DFT (r2SCAN) run on Ti3Se4 (#12), dilute limit of Sn doping (remark: it replaces Se) finished: ΔH_sol at saturation = 1.08 eV, volume change = 3.5 Å³ per solute atom
DFT (r2SCAN) run on LaNiSn (#62), dilute limit of Cu doping (remark: it replaces Ni) finished: ΔH_sol at saturation = 0.15 eV, volume change = 3.6 Å³ per solute atom
DFT (r2SCAN) run on L10-ordered MnGa, dilute limit of Al doping (remark: it replaces Ga) finished: ΔH_sol at saturation = 0.00 eV, volume change = -0.5 Å³ per solute atom
DFT (r2SCAN) run on Ta4AlC3 MAX phase, dilute limit of As doping (remark: it replaces Al) finished: ΔH_sol at saturation = 2.03 eV, volume change = -1.2 Å³ per solute atom